First-principles data

FeP3 [Im-3, No. 204] was studied in r²SCAN, where its electric field gradient (EFG) V_zz at iron nuclei equals 7.77 ×10²¹ V/m², its (V_xx − V_yy)/V_zz at the Fe site equals 0.00, its electric field gradient (EFG) V_zz at phosphorus nuclei equals -5.78 ×10²¹ V/m² and its (V_xx − V_yy)/V_zz at the P site equals 0.78.
Within r²SCAN, InAu8Pd2 [C2/m, No. 12] is found to have an electric field gradient (EFG) V_zz at palladium nuclei of -0.67 ×10²¹ V/m², a (V_xx − V_yy)/V_zz at the Pd site of 0.33, a magnitude of C_Q(Pd) of 10.6 MHz, a highest zero-field quadrupole resonance frequency of the Pd nuclei of 3.13 MHz, an electric field gradient (EFG) V_zz at indium nuclei of 1.01 ×10²¹ V/m² and a (V_xx − V_yy)/V_zz at the In site of 0.84.